Computed values

[DFT (LDA)] Ti3Cu2Ga in P4/mmm, (110) surface, 7.9 Å film: density of electronic states g(E) within roughly 0.2 eV on either side of the Fermi level = 1.326 states/eV per atom